Calculated properties

Q: What does r2SCAN give for a Zr$_{3}$Fe$_{4}$Si$_{4}$(1 2 1) slab (Immm)?
A: The work function is 4.2 eV.

Q: What does r²SCAN+rVV10 give for In$_{5}$Bi$_{2}$Te (I4/mcm)?
A: The energy of formation is -0.1 eV per atom.

Q: What does r²SCAN+rVV10 give for CuSnAsTe (R3m)?
A: The density is 5.97 g/cm³, the energy above competing phases is 20 meV/atom, the cohesive energy is 3.41 eV/atom and the states at Fermi level is 0.17 per eV per atom.

Q: What does an optimally tuned hybrid (PBE-based, with a spin-orbit correction) give for Cd4TeSe3 (P-43m)?
A: The calculated excess of the least direct gap over the band gap, by the optimally tuned hybrid is 0.00 eV.